First-principles data

Pu2O5 (C2/c, #15) by r²SCAN+U => formation enthalpy -3.01 eV/atom